Calculated properties

* CrTiNbN₃ (space group P-3m1), P-3m1 order with 0% unlike pairs: PBEsol magnetic moment 0.3 μB per atom
* CdMnS2 (space group Cm), on the lattice of CdZnS2: mBJ magnetic moment 1.2 μB per atom
* CoPtCu4 (space group R-3m): LDA magnetic moment 0.3 μB per atom
* TiFe₂Co₂Ni₇ (space group P-4m2): vdW-DF-cx magnetic moment 0.9 μB per atom
* Fe₂CoPdNi₄ (space group C2/m), +1.5% uniaxial strain along [010], other dimensions held: PBE magnetic moment 1.3 μB per atom
* Ti₂Nb₂Co₅Ni (space group P4/mmm), +0.75% uniaxial strain along [110]: PBE magnetic moment 0.4 μB per atom
* tetragonal diiron arsenide (space group P4/nmm): WC magnetic moment 1.1 μB per atom
* cubic potassium chromium trifluoride, at 6 GPa: LDA magnetic moment 0.8 μB per atom
* Fe₃Co₂Mn (space group P-3m1): PBEsol magnetic moment 2.1 μB per atom
* nickel monoxide (NiO), free-standing 2D crystal: PBEsol magnetic moment 0.6 μB per atom
* BiVSe₄ (space group Cmmm): PBEsol magnetic moment 0.1 μB per atom
* Cu₂Cr₃SbO₈ (space group R-3m): r2SCAN magnetic moment 0.0 μB per atom
* NbFe₃ (space group Fm-3m), on the lattice of NbW3: r2SCAN magnetic moment 1.7 μB per atom
* beta-manganese dioxide: revPBE magnetic moment 0.0 μB per atom
* HfTaNbTiO₈ (space group Cmm2): TPSS magnetic moment 0.2 μB per atom
* CoNi₂Cu₄ (space group Imm2): PBE magnetic moment 0.3 μB per atom